Computed values

## zinc-blende GaP, hydrogen in an interstitial position adjacent to zinc replacing gallium, charge 0, C3v symmetry, local vibrational mode: the 2nd highest of 4, a bend or wag of H across its bond to P, 2-fold degenerate
r2SCAN results
remark: less sure, as it changed much in a smaller cell
harmonic vibrational frequency: 453 cm⁻¹

## alpha-quartz SiO2 (P3221), B on Si's site next to S on O's site, charge +2, C1 symmetry, local vibrational mode: the 2nd highest of 2, mainly a stretch of O-B
HSE06 at r2SCAN's lattice results
remark: its lab check passed, but had no case like this; may lie within the host's longitudinal optical band
harmonic vibrational frequency: 1298 cm⁻¹

## Si(100)-(2×1), with one NH2 and one H on each dimer, and every NH2 on the same side of the row, band of the Si-N stretch of NH2 bonded to Si (mixed with the motion of the slab's own bonds; 2 modes per cell) at the reacting site before the step N-H* + HfCl4 → N-HfCl3* + HCl, 1.2 nm² cell
rev-vdW-DF2 results
intensity-weighted mean harmonic frequency: 782 cm⁻¹

## monoclinic HfO2 (P21/c), Si on Hf's site next to Sn on Hf's site, charge +1, C1 symmetry, local vibrational mode: the 2nd highest of 3
HSE06 at r2SCAN's lattice results
remark: its lab check passed, but had no case like this
harmonic vibrational frequency: 901 cm⁻¹

## AlN(0001) with 0.75 ML OH and 0.25 ML H2O on the top-layer Al atoms, band of the O-H stretch of OH bonded to Al (2 modes per cell), 1.0 nm² cell
PBEsol results
remark: the slab has an unscreened polarization field
intensity-weighted mean harmonic frequency: 3683 cm⁻¹

## gaseous ZrCl2I, name: dichloroiodozirconium
ωB97X-D3(BJ) results
harm. freq. (mode 1/6, ascending): 51 cm⁻¹
harm. freq. (mode 2/6, ascending): 65 cm⁻¹
harm. freq. (mode 3/6, ascending): 82 cm⁻¹
harm. freq. (mode 4/6, ascending): 244 cm⁻¹
harm. freq. (mode 5/6, ascending): 401 cm⁻¹
harm. freq. (mode 6/6, ascending): 433 cm⁻¹

## clean AlAs(110), gain peak (mostly the umbrella of CH3 bonded to C; the lower in wavenumber of 2 such) in the infrared difference spectrum (after less before, reacting groups only, field normal to the surface, 20 cm-1 line width) of the step AsH2C(CH3)3(g) → AsHC(CH3)3* + H* (at two bonded surface atoms (bare Al and bare As)), 1.4 nm² cell
r2SCAN+rVV10 results
remark: the product may have lower forms
harmonic frequency: 1371 cm⁻¹

## zircon-type HfSiO4, hydrogen in an interstitial position adjacent to boron replacing silicon, charge 0, C1 symmetry, local vibrational mode: the 3rd highest of 4
PBEsol at r2SCAN's lattice results
remark: its lab check passed, but had no case like this; may lie within the host's longitudinal optical band
harmonic vibrational frequency: 1101 cm⁻¹